First-principles data

compound, system, method, remark, harmonic Gibbs free energy of adsorption at 10 Pa and 200 °C [eV], harmonic Gibbs free energy of adsorption at 10 Pa and 300 °C [eV], harmonic Gibbs free energy of adsorption at 10 Pa and 400 °C [eV]
Al(CH3CH(CH2)CH3)2(dmap) adsorbed on Al-terminated NiAl(100), dmap: 1-dimethylamino-2-propoxide, optB88-vdW//rev-vdW-DF2, the same calculation in rev-vdW-DF2 missed its lab check on binding energies, -1.29, -0.97, -0.65
CH3NHCH2CH2N(CH3)CH3 adsorbed on Al-terminated Ni2Al3(10-11), -, optB88-vdW//rev-vdW-DF2, the same calculation in rev-vdW-DF2 missed its lab check on binding energies, -0.36, -0.05, 0.26
Al(CH3)ClI adsorbed on Al/Cu-terminated η2-CuAl(001) (axes b < c < a), -, rev-vdW-DF2, this method missed its lab check on binding energies, -0.76, -0.48, -0.21
AlF3(ads) on RuAl(110) with Al/Ru termination, -, r2SCAN+rVV10//rev-vdW-DF2, the same calculation in rev-vdW-DF2 missed its lab check on binding energies; the slab's lower magnetic state isn't used, -0.71, -0.47, -0.23